an m-ZrO2 (111) slab in vacuum (P21/c, 6 cation layers) (no adsorbates, 1 Ge_Zr per 49 Å² supercell, dopants in the outermost cation plane) was studied in r2SCAN on r2SCAN+rVV10 geometries (remark: not checked against measurements; includes a lasting rearrangement of the host), where its dopant solution energy (source: rutile GeO2, sink: monoclinic ZrO2) equals 0.339 eV per Ge and its vacuum-level step change ΔΔE_vac (doped minus undoped, dopant side minus opposite side) equals 0.40 eV.